Calculated properties

TaNb2VN4 (P-6m2), Cr substituting for V, 1 in 4 by HSE06 → average DOS within approximately ±0.4 eV of the Fermi level 0.105 states/eV per atom
MgIrNiGa (F-43m, #216) by HSE06 → average DOS within approximately ±0.4 eV of the Fermi level 0.316 states/eV per atom